Calculated properties

Task: estimate the r²SCAN result for La2FeIr4Ge3 (P-4m2).
Answer: E_form -0.78 eV/atom

Q: What does r²SCAN give for Rh4Cu3Ge (I4/mmm)?
A: The E_form is -0.14 eV/atom.

Q: What does r²SCAN give for TaNi6Ga (P4/mmm)?
A: The E_form is -0.34 eV/atom.

Task: estimate the r²SCAN+rVV10 result for KAg3HfS4 (P-43m).
Answer: E_form -0.88 eV/atom

Q: What does r²SCAN+rVV10 give for C7H14N4OS (P-1)?
A: The E_form is -0.12 eV/atom.

Q: What does r²SCAN+U give for LaNiO2(O2) (P-1)?
A: The E_form is -1.90 eV/atom.

Q: What does r²SCAN+U+rVV10 give for CsZnCrCl6 (P312)?
A: The E_form is -1.59 eV/atom.

Task: estimate the r²SCAN result for Mn3FeN4 (I-42m).
Answer: E_form -0.41 eV/atom

Task: estimate the r²SCAN+rVV10 result for Sc5Bi4Te (I4/m).
Answer: E_form -0.96 eV/atom

Q: What does r²SCAN give for YHf2Ga2 (P4/mbm)?
A: The E_form is -0.42 eV/atom.

Q: What does r²SCAN give for V11Pt (Immm)?
A: The E_form is -0.19 eV/atom.

Task: estimate the r²SCAN result for ScRh6Si4 (P-6m2).
Answer: E_form -1.00 eV/atom

Q: What does r²SCAN+U give for Sr2ScNpO6 (P2_1/c)?
A: The E_form is -3.49 eV/atom.

Task: estimate the r²SCAN result for LaRuAl3 (P6_3/mmc).
Answer: E_form -0.57 eV/atom

Q: What does r²SCAN give for Ba2GeO4 (P2_1/m)?
A: The E_form is -2.65 eV/atom.

Q: What does r²SCAN+rVV10 give for La2YCBi (P4/mmm)?
A: The E_form is -0.65 eV/atom.

Q: What does r²SCAN+rVV10 give for LiGaP2Se6 (P-31c)?
A: The E_form is -0.49 eV/atom.

Q: What does r²SCAN+U give for Ag2Cu4F9 (P-1)?
A: The E_form is -1.56 eV/atom.

Task: estimate the r²SCAN result for AgRhO3 (R-3).
Answer: E_form -0.56 eV/atom

Q: What does r²SCAN+U give for CrF4 (I4_1md)?
A: The E_form is -2.60 eV/atom.
When CrF4 (phase not stated) is measured, the formation enthalpy is -286.5 kcal/mol (298 K).

Task: estimate the r²SCAN result for La3Mg2Ag3In (Amm2).
Answer: E_form -0.36 eV/atom

Task: estimate the r²SCAN+rVV10 result for YAuBi2 (P4/nmm).
Answer: E_form -0.57 eV/atom

Q: What does r²SCAN give for double perovskite Sr2CaIrO6?
A: The E_form is -2.37 eV/atom.

Q: What does r²SCAN+U give for AgVF5 (C2/c)?
A: The E_form is -2.51 eV/atom.

Task: estimate the r²SCAN result for ScMgGe2 (P4/mmm).
Answer: E_form -0.43 eV/atom

Task: estimate the r²SCAN result for ZrIrCuSn (F-43m).
Answer: E_form -0.53 eV/atom

Q: What does r²SCAN give for Y3Sc (Imm2)?
A: The E_form is 0.04 eV/atom.

Q: What does r²SCAN give for Ca7Ga3N2 (Cmmm)?
A: The E_form is -0.70 eV/atom.

Task: estimate the r²SCAN result for L12 TaRh3 (Pm-3m).
Answer: E_form -0.65 eV/atom

Q: What does r²SCAN give for Ta4Ru5Rh (C2/m)?
A: The E_form is -0.44 eV/atom.

Q: What does r²SCAN+U+rVV10 give for C10H12Cl6FeO8Ru2 (P2_1/c)?
A: The E_form is -0.70 eV/atom.

Task: estimate the r²SCAN result for Ta2FeRu (Fm-3m).
Answer: E_form -0.23 eV/atom